Task: estimate the r²SCAN+rVV10 result for a surface Hf atom (bonded to 6 O, and to F of the adsorbate; 1.6 Å below the adsorbate-free surface's top heavy atom) beside reacted WF6 (split into F5H2NW (with NH2 from the slab, on Hf and O) and F (on Hf)) on aminated monoclinic HfO2(001), with 3.8 bridging NH2 and 3.8 bridging OH per nm² (coverage 0.95 per nm²) (remark: the surface is metastable, as it has a lower form; other products may be lower).
Answer: smallest bonded Hf–O distance 2.01 angstrom, largest bond length d(Hf–O) 2.23 angstrom and Hf–F(ads) bond length 2.13 angstrom